At the DFT (PBEsol) level, the (001) Ta$_{2}$NbGe$_{6}$ surface (C222) (film thickness 20.4 Å) shows a DOS near E$_{F}$ (about ±0.2 eV) of 0.578 states/eV per atom.
At the DFT-LDA level, a free-standing 2D crystal of TiFeI$_{6}$ (R3) (layer count 1) shows a maximum local spin moment of 3.361 μ_B.
At the r2SCAN meta-GGA level, N substituting for O (4-fold site) in SnSiO4 (Cmmm) (25% N) (remark: doubtful) shows a maximum local spin moment of 0.630 μ_B.
According to DFT (PBEsol), the (100) SrRu$_{2}$As$_{2}$ surface (I4/mmm) (film thickness 4.2 Å) has a DOS near E$_{F}$ (about ±0.2 eV) of 0.847 states/eV per atom.
According to HSE06@PBE, PbAs$_{2}$O$_{6}$ (P$\bar{3}$1m) has a calculated bandgap of 3.40 eV.
At the r2SCAN meta-GGA level, the (111) fluorite CdF$_{2}$ surface (Fm$\bar{3}$m) (film thickness 9.5 Å) shows an ionization potential (IP) of 8.61 eV. Experiment gives CdF2 (Fm-3m) an ionisation energy of 11.7 eV (photoemission threshold, UPS).
According to DFT (PBE), the (001) Ta$_{2}$TiC$_{3}$ surface (Immm) (film thickness 18.8 Å) has an E$_{surf}$ of 3.62 J m-2.
At the DFT (PBE) level, the (110) Fe$_{2}$CoNi surface (P4/mmm) (film thickness 8.2 Å) shows a magnetic moment per atom of 2.00 Bohr magnetons per atom.
At the PET-OMAD-S (machine-learned potential) level, the (100) LaBC surface (I4mm) (film thickness 6.0 Å) shows an E$_{surf}$ of 1.13 J m-2.
According to r2SCAN meta-GGA, a neutral S vacancy defect (site 6 of 8) in SnW$_{2}$MoS$_{8}$ (P3m1) (36-atom supercell) has a DOS near E$_{F}$ (about ±0.4 eV) of 0.124 states/eV per atom.
At the DFT (PBEsol) level, the (11$\bar{2}$0) ordered Ga$_{0.2}$Al$_{0.8}$P surface (R3m) (film thickness 7.7 Å) shows a calculated min. direct gap of 1.462 eV.
At the PBE+D3(BJ) level, TiSnS$_{4}$ (P2/m) shows a formation energy per atom of -0.89 eV atom⁻¹.
According to mBJ, a F-for-O substitution (next to 1 Sc and 2 Ta) in ScTaO$_{4}$ (I$\bar{4}$m2) (12.5% F substitution) (remark: doubtful) has a total spin moment m$_{s}$ of the cell of 0.440 μ_B and a maximum local spin moment of 0.198 μ_B.
According to ADP (force field), the (0001) surface of hcp Ni (P63/mmc) (8.0 Å film) has an E$_{surf}$ of 1.92 J m-2. Experiment gives Ni (Fm-3m) a mean surface energy of 1.86 J/m².
At the vdW-DF-cx level, the (11-20) surface of Ga3PAsSb (P3m1) (6.1 Å film) (remark: doubtful: it includes the strain energy of another functional's geometry) shows an E$_{surf}$ of 0.72 J m-2.
At the PBE+D3(BJ) level, the (11$\bar{2}$0) ordered Cd$_{0.5}$Zn$_{0.5}$S surface (R3m) (film thickness 5.9 Å) shows an ionization potential (IP) of 5.92 eV.